First-principles data

vdW-DF3-opt2 predicts that Hf_Sc^{×} in Zn6HfSc2 (space group #191) (simulation box of 27 atoms) has a density of states within about 0.4 eV of the Fermi level of 0.674 states/eV per atom.